crystal, system, theory, remark, Arrhenius activation energy of the surface reaction starting from the adsorbed state at 250 °C [eV], decadic logarithm of the rate coefficient in s⁻¹ for reaction out of the adsorbed state at 250 °C, log10(k_−1/s⁻¹) for the reverse step at 250 °C, log10 of the reactive sticking coefficient at 250 °C
α-cristobalite SiO2(101) surface with a single-silanol density of 4.9 nm⁻², "reaction O-H* + Ru(EtCp)2 → O-Ru(EtCp)* + EtCpH (Ru(EtCp)2 = bis(ethylcyclopentadienyl)ruthenium) at a full inhibitor layer of (dimethylamino)trimethylsilane (bound by SiMe3(NMe2) + H* → SiC3H9* + C2H7N; 2.5 per nm²), less one molecule per cell,, A = 1.63 nm², P = 10 Pa", transition-state theory on rev-vdW-DF2//r²SCAN+rVV10, "not checked against measurements; from a constrained structure, not a true saddle; with estimated vibrations", 2.41, -12.1, 4.6, -24.3